First-principles data

HSE06 gives Na4Mn3US8 (sodium manganese uranium sulfide) (R-3m) a calculated energy gap of 0.0 eV.

HSE06 predicts that Na2Ca3HfO6 (sodium calcium hafnium oxide) (C2/m) has a calculated energy gap of 5.7 eV.

r2SCAN gives the Ca-Rh-Ir compound Ca2Rh3Ir (P63/mmc) a calculated energy gap of 0.0 eV.

HSE06 predicts that HgAg2ICl3 (Cm) has a calculated energy gap of 2.1 eV.

r2SCAN gives La2Ga3Si (lanthanum gallium silicide) (Pmm2) a calculated energy gap of 0.0 eV.

HSE06 gives MnGe2F6 (P21/c) a calculated energy gap of 5.2 eV.

r2SCAN+rVV10 predicts that FrNbCl6 (francium niobium chloride) (C2/c) has a calculated energy gap of 2.6 eV.

HSE06 predicts that CdCrPa2O8 (cadmium chromium protactinium oxide) (I-4) has a calculated energy gap of 3.4 eV.

HSE06 predicts that germanium(II) sulfide (GeS) (P63mc) has a calculated energy gap of 0.9 eV. Experiment gives GeS (phase not stated) a band gap of 1.65 eV (indirect, bulk).

HSE06 gives Ni6PdO8 (nickel palladium oxide) (Fm-3m) a calculated energy gap of 3.2 eV.

HSE06 gives Ca3Co2Si4O14 (C2/c) a calculated energy gap of 2.9 eV.

HSE06 predicts that HgCd2S3 (mercury cadmium sulfide) (Cmc21) has a calculated energy gap of 1.6 eV.